Q: What does PBE give for molybdenum-site tantalum (next to 8 Mo, 5 Nb and 1 Ti) in TiNb2Mo5 in Cm (under -2.4% of biaxial strain in the (001) plane (on the ordered crystal's own axes), 20% Ta)?
A: The unit-cell edge length a is 9.361 Å, the lattice constant b is 4.409 Å, the c is 6.572 Å, the mean distance between the dopant and its 14 nearest neighbours is 2.949 Å and the volumetric strain based on volume per atom is 1.604 %.

Task: estimate the AM05 result for an ordered Hg0.5Zn0.5S(11-20) slab in P3m1 (7.9 Å film) (remark: doubtful: it includes the strain energy of another functional's geometry).
Answer: surface formation energy 0.24 J m-2

Q: What does SevenNet-l3i5 (machine-learned potential) give for a neutral titanium-on-aluminum antisite defect (site 1 of 3) in TiAl2 in Cmmm (36-atom cell, Ti-rich)?
A: The E_form is -0.49 eV.

Task: estimate the r²SCAN result for a beta-Sn3N4(0001) slab (5.2 Å film).
Answer: CBM depth below vacuum 5.62 eV

Task: estimate the PBE result for a sheet of BN in P-6m2 (3 layers).
Answer: VBM depth below vacuum 5.74 eV

Task: estimate the PBEsol result for LiMgFe4O8 in F-43m (remark: not the ground state; doubtful: the run may have ended in a false, metastable or unconverged electronic or spin state).
Answer: average volume per atom 10.1 A^3/atom

Q: What does r2SCAN+D3(BJ) give for a sheet of CdI2-type HfS2 (3 layers)?
A: The VBM depth below vacuum is 6.68 eV.

Q: What does HSE06@PBE give for a neutral S vacancy in Hg2SO4 in P2/c (28-atom cell)?
A: The computed highest occupied to lowest unoccupied eigenvalue gap is 2.040 eV.